Simulation summary

| formula | symmetry | case | functional | net magnetic moment [μB per atom] |
|---|---|---|---|---|
| hexagonal Ge1 Mn2 | P63/mmc | -0.5% (0001) biaxial strain | DFT (r2SCAN) | 2.1 |